Calculated properties

We ran r2SCAN meta-GGA on In on As's site near the interface of Al2O3 on In-terminated InAs(001) (5.1 Å into the InAs from interface 1, the upper cation-terminated (001) face of InAs against Al2O3, at a site bonded to 4 In) (remark: one site in one model; shallow levels aren't counted; a stable charge may be missing) and found that its stable charge from the valence band maximum to the conduction band minimum of InAs is 0.00 e.

When the reaction O-[C4H12NSi]* + Ti(NMe2)4 → O-Ti(NMe2)3* + [C4H12NSi]NMe2* (Ti(NMe2)4 = tetrakis(dimethylamido)titanium) at a full inhibitor layer of bis(dimethylamino)dimethylsilane (bound by SiMe2(NMe2)2 + H* → SiC4H12N* + C2H7N; 2.0 per nm²) on amorphous TiO2 with 4.1 OH per nm² (1.46 nm² cell) is calculated with rev-vdW-DF2//r²SCAN+rVV10 (remark: not checked against measurements; one patch of a glass that a learned potential made), the E(adsorbed products) − E(separated reactants) is -0.11 eV.